revTPSS run on In2CaTe4 (I422), -4.5% biaxial strain in the (001) plane, other dimensions held finished: average electron effective mass = 0.26 m_0